We ran DFT-PBE on Ti₄NH₃ (#221) and found that its ρ is 4.67 g/cc, its energy above the lowest-energy combination of other phases is 46 meV per atom, its cohesion energy is 4.88 eV/atom and its electronic DOS g(EF) is 0.86 per eV per atom.
When Rb₄Pb₂Ti₃O₇ (#2) (spin-paired calculation) is calculated with r2SCAN+rVV10, the ρ is 4.60 g/cc and the cohesion energy is 5.12 eV/atom.